DFT results

Si: silicon with 1 B added and 4 Si removed, in charge state −2, structure 88e79d was studied in r2SCAN meta-GGA, where its E − E_initial equals -0.70 eV.